Simulation summary

HSE06+D3 predicts that monoclinic Li<sub>2</sub>CO<sub>3</sub>·H<sub>2</sub>O (P2<sub>1</sub>/c, No. 14) has a calculated least direct gap of 7.50 eV, a density of 2.04 g/cm³ and an energy above competing phases of 28 meV/atom.